First-principles data

a-SiO2 in the dried state (surface concentration of free OH: 1.4/nm²) with Si sites that are strained and exposed, MoCl5 adsorbed, 1.45 nm² supercell, gas pressure 10 Pa; transition-state theory on rev-vdW-DF2//r2SCAN+rVV10 (remark: not checked against measurements; one patch of a glass that a learned potential made; the slab has a lower form); log10 of the equilibrium fractional coverage by the intact molecule, ignoring reactions (250 °C): -7.7
amorphous Si3N4 with 4.3 NH2 and 4.3 NH per nm², trimethylamine adsorbed, 1.16 nm² cell, gas at 10 Pa; transition-state theory on r2SCAN+rVV10 (remark: not checked against measurements; one patch of a glass that a learned potential made; the slab has a lower form); log10 of the equilibrium fractional coverage by the intact molecule, ignoring reactions (250 °C): -6.9
bare W(110) slab, (cyclopentadienyl)tris(dimethylamido)hafnium adsorbed on a full inhibitor layer of ethanol (bound by EtOH → C2H5O* + ½ H2; 6.7 per nm²), less one molecule per cell,, 1.48 nm² supercell, gas pressure 10 Pa; transition-state theory on r2SCAN+rVV10 (remark: not checked against measurements; the reference layer relaxed to a lower form; with estimated vibrations); log10 of the equilibrium fractional coverage by the intact molecule, ignoring reactions (250 °C): -8.4
amorphous Al2O3 film surface with an areal OH density of 7.2/nm², trichloro(cyclopentadienyl)hafnium adsorbed, 1.11 nm² supercell, gas pressure 10 Pa; transition-state theory on optB88-vdW//r2SCAN+rVV10 (remark: not checked against measurements; includes a surface proton's move; one patch of a glass that a learned potential made; the slab has a lower form); log10 of the equilibrium fractional coverage by the intact molecule, ignoring reactions (250 °C): 0.0